Calculated properties

Crystal & Space group & Functional & Result \\
\hline
NbVO4 & I41md & DFT-HSE06 & calculated band gap 2.39 eV \\
Pb2CoTeO6 & R-3 & r2SCAN+U & mean Co spin moment together with the spin it induces in its surroundings 3 μ_B \\
C15 CaIr2 & Fd-3m & DFT-r2SCAN & elastic tensor component C11 257 GPa; elastic tensor component C12 142 GPa; elastic tensor component C44 86.1 GPa \\
La2Ni7Al3 & P2/m & DFT-r2SCAN & reflectivity (450 nm) 50 %; reflectivity (550 nm) 57 %; reflectivity (633 nm) 61 %; reflectivity (650 nm) 61 % \\